PdGaRhO6 in P42nm by HSE06 hybrid DFT → maximum absolute site-projected moment within Rh spheres 0.87 μ_B, maximum absolute site-projected moment within O spheres 0.14 μ_B
palladium germanide (Pd5Ge) in Cmmm, orthorhombic by r2SCAN meta-GGA → second-order elastic constant C11 211 GPa, second-order elastic constant C12 176 GPa, second-order elastic constant C13 144 GPa, second-order elastic constant C22 199 GPa, second-order elastic constant C23 177 GPa, second-order elastic constant C33 202 GPa